Computed values

| Compound | System | Theory | Remark | ΔE_B(Hf 4f7/2) relative to the substrate line [eV] |
|---|---|---|---|---|
| hydroxylated monoclinic HfO2(001), with 7.6 bridging OH per nm² | surface Hf atom (bonded to 6 O, and to 2 F of the adsorbate; 1.3 Å below the adsorbate-free surface's top heavy atom) beside reacted XeF2 (split into Xe (with no bond to the surface) and 2 × F (on Hf)), coverage 0.95 per nm² | HSE06 ΔSCF on r2SCAN+rVV10 geometries | its lab check passed, but had no case like this; other products may be lower; less sure for a transition metal in a compound | 0.49 |